Computed values

[r²SCAN] Ni4BP [P4/mmm, No. 123]: net magnetic moment μ = 0.00 μB per atom
[HSE06 with spin-orbit coupling] defect chalcopyrite CdAl2Te4 [I-4, No. 82]: spin-orbit split-off energy Δ_SO (HSE06) = 0.901 eV, HSE06 spin splitting at the valence band maximum = 0.000 meV, HSE06 Rashba coefficient α_R at the VBM = 0.04 eV Å, valence-band-edge valley splitting calculated with HSE06 = 0.000 meV
[a study of an altermagnet's splitting in HSE06 (with r2SCAN's k-mesh correction)] Cu2O(SO4) [Fddd, No. 70]: average altermagnetic splitting ⟨ΔE⟩ from HSE06 = 0.078 eV
[r2SCAN+rVV10] LiMnP [Fddd, No. 70]: atomic volume = 15.9 Å³/atom